Simulation summary

MgZrSb (space group P4/nmm), (001) facet, 14.7 Å thick
functional: r2SCAN+rVV10
density of states within about 0.2 eV of the Fermi level: 0.327 states/eV per atom

Y2ZrIr3 (space group P6_3/mmc), (10-10) facet, 4.9 Å thick
functional: DFT (r2SCAN)
density of states within about 0.2 eV of the Fermi level: 0.960 states/eV per atom

V2Fe3Al, (101) film, about 11 Å thick ({310} on the underlying cubic axes)
functional: DFT-PBEsol
density of states within about 0.2 eV of the Fermi level: 0.737 states/eV per atom
spin polarisation near the Fermi level: -10.99 %
largest spin moment on one atom: 1.813 μB

LuPb2 (space group I4/mmm), (100) facet, 11.5 Å thick
functional: DFT (r2SCAN)
density of states within about 0.2 eV of the Fermi level: 0.825 states/eV per atom

CaCoNi2Ga4 (space group R-3m)
functional: hybrid DFT (HSE06)
density of states within about 0.2 eV of the Fermi level: 0.388 states/eV per atom

SrMg5In2 (space group Immm), (010) facet, 4.3 Å thick
functional: TM
remark: doubtful
density of states within about 0.2 eV of the Fermi level: 0.722 states/eV per atom

RuCuGa2 (space group P4/mmm), (110) surface, 6.6 Å film
functional: LDA (VWN)
density of states within about 0.2 eV of the Fermi level: 0.434 states/eV per atom

LuCuAs2 (space group P4/nmm), (100) facet, 3.8 Å thick
functional: r2SCAN+SOC
remark: doubtful
density of states within about 0.2 eV of the Fermi level: 0.141 states/eV per atom

Nb3Te2 (space group I4/mmm), two-dimensional structure, number of layers: 1
functional: rev-vdW-DF2
density of states within about 0.2 eV of the Fermi level: 0.511 states/eV per atom

LaSc2Ga4 (space group Immm)
functional: DFT (r2SCAN)
density of states within about 0.2 eV of the Fermi level: 0.524 states/eV per atom

Ti5AlPb2 (space group I4/mcm), (101) facet, 11.6 Å thick
functional: EV93
density of states within about 0.2 eV of the Fermi level: 1.258 states/eV per atom

TiW2NbO8 (space group Cmm2), (010) facet, 10.3 Å thick
functional: r2SCAN+SOC
density of states within about 0.2 eV of the Fermi level: 0.405 states/eV per atom

Al8Si (space group I4/mmm), (101) facet, 3.6 Å thick
functional: r2SCAN+rVV10
remark: doubtful
density of states within about 0.2 eV of the Fermi level: 0.647 states/eV per atom

HfTa2Nb2, (0001) slab, approximately 10 Å thick, indexed in the unit cell of the ordered structure
functional: rev-vdW-DF2
density of states within about 0.2 eV of the Fermi level: 1.426 states/eV per atom

Co4Pd (space group R-3m), (11-20) facet, 7.6 Å thick
functional: hybrid DFT (HSE06)
remark: doubtful: the cells may be in different spin or electronic states, so their differences needn't come from the stated change
density of states within about 0.2 eV of the Fermi level: 0.203 states/eV per atom
spin polarisation near the Fermi level: 16.90 %
largest spin moment on one atom: 2.275 μB

BaNi2SnSb (space group P4/nmm), (100) surface, 4.5 Å film
functional: r2SCAN+rVV10
density of states within about 0.2 eV of the Fermi level: 0.828 states/eV per atom